| crystal | symmetry | functional | remark | enthalpy of formation [eV atom⁻¹] | experimental value |
|---|---|---|---|---|---|
| ordered HgSe0.75Te0.25 | Pmm2 | DFT-PBEsol | - | -0.18 | - |
| Pd4SiGe3 | Pm | DFT-PBEsol | - | -0.53 | - |
| Cd3SnSe3Te | Pmmm | rev-vdW-DF2 | - | -0.40 | - |
| ordered Zn0.75Mg0.25O | Cm | DFT (LDA) | doubtful: it includes the strain energy of another functional's geometry | -1.67 | - |
| Zr2TiHfS8 | C222 | DFT-PBEsol | doubtful: it includes the strain energy of another functional's geometry | -1.40 | - |
| CuY2NaS4 | Cmcm | DFT-PBEsol | - | -1.68 | - |
| Mo4Ta | Fmmm | PET-OMat-S (machine-learned potential) | - | -0.05 | - |
| ZnCaO2 | R-3m | DFT-PBEsol | - | -2.15 | - |
| rocksalt niobium carbide | - | DFT-r2SCAN | - | -0.70 | formation enthalpy = -33.2 kcal/mol (298 K) |
| TiTaAgCu2 | I4mm | LAK | - | 0.18 | - |
| ordered Sn0.75Ge0.25 | P3m1 | vdW-DF | - | 0.05 | - |
| NbTaK2O6 | R3m | DFT-PBE | doubtful: it includes the strain energy of another functional's geometry | -2.58 | - |
| TiZr2N3 | I4/mmm | DFT-PBE | doubtful: it includes the strain energy of another functional's geometry | -1.70 | - |
| titanium orthosilicate | P2 | revPBE | doubtful: it includes the strain energy of another functional's geometry | -2.71 | - |
| AlSc3O6 | R3 | DFT-PBEsol | - | -3.46 | - |
| Cr2K5RbO7 | Pc | PBE+U | - | -1.92 | - |
| Zn2CdMg2Te5 | Imm2 | DFT (LDA) | doubtful: it includes the strain energy of another functional's geometry | -0.54 | - |
| FeCoF4 | Cmmm | DFT-PBE | - | -1.80 | - |
| cubic cesium lead chloride | Pm-3m | DFT-r2SCAN | - | -1.75 | - |
| GaAlP2 | R3m | DFT-PBEsol | - | -0.49 | - |
| ordered Ti0.5Hf0.5Si | Pmmm | PET-OMat-S (machine-learned potential) | - | -0.47 | - |
| lanthanum lutetium oxide | P3m1 | WC | doubtful: it includes the strain energy of another functional's geometry | -3.56 | - |
| Ta2LiNaO6 | R3 | DFT-r2SCAN | doubtful: it includes the strain energy of another functional's geometry | -2.86 | - |
| 2H-WSSe | P63mc | DFT-r2SCAN | doubtful: it includes the strain energy of another functional's geometry | -0.74 | - |